| Compound | Space group | Case | Theory | Remark | Result | measured |
|---|---|---|---|---|---|---|
| tungsten mononitride | P6_3/mmc, No. 194 | - | DFT (LDA) | - | N(E) within ~0.2 eV of E_F 0.311 states/eV per atom | - |
| Cd1 Hg1 Mg1 Te3 | P3m1, No. 156 | - | PET-MAD-S 1.6 (machine-learned potential) | - | E_f -0.6 eV/atom | - |
| Ir1 Ni3 Si4 | Cc, No. 9 | uniaxial strain ε = +0.8% along [001] | DFT (r2SCAN) | - | N(E) within ~0.4 eV of E_F 0.264 states/eV per atom; E_strain 0.665 meV atom⁻¹; uniaxial normal stress (compression negative) 2.120 GPa | - |
| B1 lead monotelluride | - | ε = +2% along [001], all other strain components zero | DFT-PBE | doubtful | one-third of the trace of the high-frequency dielectric tensor 25.66; long-wavelength refractive index n_∞ averaged over polarisation directions 5.066 | unstrained PbTe (Fm-3m): refractive index 5.64; unstrained PbTe (NaCl type, Fm-3m): electronic permittivity 32.8 (300 K) |
| BeSeO4 | I-4 | - | DFT-PBEsol | doubtful | average nearest-neighbor distance at the 4-coordinate Se site 1.661 Å | - |
| Al1 Mg2 Ni1 O5 | Ima2, No. 46 | - | DFT (r2SCAN) | - | largest single-site spin moment (m_max) 0.960 μB | - |
| As1 O8 P1 Sc2 | I-4m2, No. 119 | +0.75% equibiaxial strain in (001) | DFT-PBEsol | - | directional harmonic mean hole mass ⟨1/m_h*⟩⁻¹ 2.866 m0; E_strain 0.816 meV atom⁻¹; mean in-plane stress σ_∥ (positive = tensile) 1.762 GPa | - |
| RbCuMnN2 | P-4m2 | at 4.5 GPa | DFT-PBE | - | theoretical electronic band gap 0.0 eV | - |